bare W(110), reaction [C2H5O]* + Mo(CO)6 → [C2H5O]Mo(CO)5* + CO at a full inhibitor layer of ethanol (bound by EtOH → C2H5O* + ½ H2; 6.7 per nm²), less one molecule per cell,, 1.48 nm² cell by r2SCAN+rVV10 (remark: not checked against measurements; from a constrained structure, not a true saddle; the reference layer relaxed to a lower form) => ETS relative to the separated reactants 3.31 eV, activation barrier from the adsorbed state 3.71 eV
SrPtSn in Pnma, No. 62, r2SCAN structure, axes b < a < c by LAK => resistivity–mean free path product for transport along a, constant-λ approximation 31.7 ×10⁻¹⁶ Ω m², product of bulk resistivity and electron mean free path for current along b, with constant mean free path 19.8 ×10⁻¹⁶ Ω m², c-axis ρ₀λ figure of merit in the constant-mean-free-path approximation 22.5 ×10⁻¹⁶ Ω m², resistivity-mean free path product ρλ in the constant-λ approximation (from the orientationally averaged conductivity) 23.7 ×10⁻¹⁶ Ω m²